Q: What does r2SCAN give for the 24 In atoms in a-InGaZnO4 (cooling rate 270 K/ps) (no defects, quench #4) (remark: not checked against measurements; a learned potential made the glass)?
A: The site-to-site standard deviation of the initial-state indium 1s core-level shift is 0.22 eV, the minimum initial-state In 1s binding energy shift relative to the mean is -0.56 eV and the maximum ΔEB(In 1s) (initial-state, relative to the atoms' mean) is 0.50 eV.